r²SCAN+rVV10 run on vacuum-separated Hf₀.₅Zr₀.₅O₂ (101) slab containing 8 cation planes and constructed from the non-centrosymmetric orthorhombic structure (space group Pca2_1), polar axis: c, ordering: alternate Hf and Zr planes, adsorbate loading per face: 2 H₂O per 37 Å² (remark: this method missed its lab check; includes the effect of the field from its faces' net charge; it may have no barrier to the lower form; only metastable) finished: adsorption energy per H₂O relative to the bare film (negative if favorable) = -1.830 eV
r²SCAN+rVV10 run on unsupported (100) nanosheet comprising 8 cationic layers of t-HfO₂ (P42/nmc), hkl in the 3.6 × 3.6 × 5.2 Å cell setting, NH-for-O substitution at 3 per 37 Å² on each face (remark: not checked against measurements; it may have no barrier to the lower form; rough, as the bare film leaves this phase; only metastable) finished: reaction energy relative to the bare film per O replaced by NH, with NH₃ consumed and H₂O released (negative if favorable) = 1.111 eV
r²SCAN on r²SCAN+rVV10 geometries run on a free-standing (001) film of 6 cation layers cut from polar orthorhombic (Pca21) ZrO2, polar axis c, with 2 × (F⁻ added on the positive face and O replaced by F on the negative face) per 27 Å² cell, faces named by its polarization as cut (remark: not checked against measurements; the film left that phase as it relaxed, and what it became depends on the search; rough, as the bare film leaves this phase) finished: formation energy per surface charge pair from the bare film and HF, with H₂O as byproduct (negative values are favorable) = -3.106 eV